First-principles data

At the LAK ΔSCF on r2SCAN geometries level, a Zn atom (neighbours O at 1.95, 1.96 and 2.03 Å; H at 1.70 Å; nearest metal Zn at 2.68 Å; 1.7 Å from the defect) at interstitial H (charge -1; as H on metal; nearest metals Zn at 1.7 Å, In at 1.9 Å, Zn at 2.5 Å, In at 2.9 Å and Zn at 3.2 Å) in amorphous In-Ga-Zn oxide (In:Ga:Zn = 1:1:4) (remark: not checked against measurements; a learned potential made the glass; usually not the lowest form at this charge; without the cell's charged background, about 0.2 eV higher per unit of positive charge) shows a ΔEB(Zn 2p) with respect to the pristine-film Zn average of 0.47 eV.
At the LAK ΔSCF on r2SCAN geometries level, a Zn atom (neighbours O at 1.98, 1.99, 1.99 and 2.04 Å; nearest metal Zn at 2.71 Å; 2.05 Å from the defect) at an O vacancy (charge +2; the missing O was bonded to 4 Zn; nearest metals Zn at 1.7 Å, Zn at 2.1 Å, Zn at 2.9 Å, Zn at 2.9 Å and Zn at 3.0 Å) in amorphous In-Zn oxide (In:Zn = 1:5) (remark: not checked against measurements; a learned potential made the glass; without the cell's charged background, about 0.2 eV higher per unit of positive charge) shows a ΔEB(Zn 2p) with respect to the pristine-film Zn average of 0.08 eV.
According to LAK ΔSCF on r2SCAN geometries, a Zn atom (neighbours O at 1.89, 1.94 and 2.16 Å; H at 1.82 Å; nearest metal Zn at 2.83 Å; 1.82 Å from the defect) at an O vacancy holding two H (charge 0; as two H on metals; the missing O was bonded to 1 In and 3 Zn; nearest metals Zn at 1.9 Å, In at 2.0 Å, Zn at 2.1 Å, Zn at 2.9 Å and Zn at 3.1 Å) in amorphous InGaZnO4 of low density (4.75 g/cm³) (remark: not checked against measurements; a learned potential made the glass) has a ΔEB(Zn 2p) with respect to the pristine-film Zn average of 0.44 eV.
According to HSE06 ΔSCF on r2SCAN geometries, a Zn atom (neighbours O at 1.89, 1.93, 1.95 and 2.24 Å; nearest metal In at 2.99 Å) in a-InGaZnO (In:Ga:Zn = 10:1:1) (quenched, defect-free, sample ID 2) (remark: not checked against measurements; a learned potential made the glass) has a ΔEB(Zn 2p) with respect to the pristine-film Zn average of 0.09 eV.